| Crystal | Space group | Functional | Enthalpy of formation [eV/atom] |
|---|---|---|---|
| intermetallic Ni₂FeGa | Fm3̄m | r2SCAN | -0.23 |